First-principles data

NaYO2 (space group C2/c) by HSE06 => calculated bandgap 5.92 eV